NaSnBr3 (space group R3c); r²SCAN+rVV10; formation energy per atom -1.2 eV per atom
GeSeS2 (space group P2_12_12_1); HSE06 with spin-orbit coupling; computed band gap 2.4 eV
CoIn (space group P6/mmm); DFT (r2SCAN); mean atomic volume 18 A^3/atom
Ba2HfTiS6 (space group P21/c); DFT (r2SCAN); electronic contribution to the dielectric constant from r2SCAN 11.02